[vdW-DF3-opt2] rhombohedral InSc2S(11-20) surface (No. 160), slab thickness = 5.3 Å: vacuum work function = 3.62 eV
[HSE06 hybrid DFT] AuY2Mg, slab model of the (110) surface, ~8 Å thick: vacuum work function = 3.63 eV
[mBEEF] CrPO5, sulfur replacing phosphorus in a sheet, 1 out of 4: vacuum work function = 6.56 eV
[BEEF-vdW] tetragonal RuMoV(100) surface (No. 129), slab thickness = 6.0 Å: vacuum work function = 4.11 eV
[DFT-LDA] tetragonal GaNi2Sc3(101) surface (No. 123), slab thickness = 12.0 Å: vacuum work function = 3.83 eV
[r2SCAN meta-GGA] Mg5AgSn4 (P4/mmm), (110) surface, 7.0 Å film: vacuum work function = 4.07 eV
[DFT (PBEsol)] triclinic SnInSe3(001) surface (No. 2), slab thickness = 14.4 Å: vacuum work function = 5.15 eV
[HSE03] tetragonal CrTiHf2N4(100) surface (No. 119), slab thickness = 8.8 Å: vacuum work function = 2.36 eV
[DFT (PBEsol)] trigonal CuNi3Ti2(11-20) surface (No. 164), slab thickness = 4.1 Å: vacuum work function = 4.33 eV
[r2SCAN meta-GGA] tetragonal ZnCr4V5(110) surface (No. 123), slab thickness = 6.2 Å: vacuum work function = 4.89 eV
[HISS] tetragonal CrTa2(001) surface (No. 139), slab thickness = 14.5 Å: vacuum work function = 4.20 eV
[HSE06 hybrid DFT] Nb4CrSi3 (I4/mcm), (101) surface, 4.4 Å film: vacuum work function = 4.17 eV